{"compound": "monoclinic zirconium oxide", "space_group": "P21/c", "system": "Al–C complex (Al_Zr–C_O), charge 0, spin 1/2, on the O site with 3 Zr at a mean 2.09 Å, about C1 symmetry, nucleus: Zr with 7 O at 2.06 to 2.29 Å and 1 C at 2.78 Å, 2.78 Å from the atom with the most spin", "method": "r2SCAN on HSE06 geometries", "remark": "this charge is never the stable one", "quadrupole coupling eQVzz/h of ⁹¹Zr [MHz]": -26.6, "net spin on the atom (in its Voronoi cell) [electrons]": 0.045}